First-principles data

1. Ba₂Mg₂PBiO (Cm, monoclinic): r2SCAN average Mg-site bond length (first coordination sphere) 1.976 Å